- VIr3 in #194: MS-B86bl (remark: doubtful) density of states within about 0.2 eV of the Fermi level 0.357 states/eV per atom
- YSc2In3Te6 in #12: r2SCAN lattice constant a 7.444 Å, lattice constant b 12.88 Å, lattice constant c 8.362 Å, density 5.592 g/cm³, mean distance to the nearest neighbour 3.067 Å, β of the conventional cell 107.2 °
- InSnSb in P3m1: PBEsol+D3(BJ) volume 27 Å³/atom
- V3PdN in Pm-3m: PBEsol volume 12 Å³/atom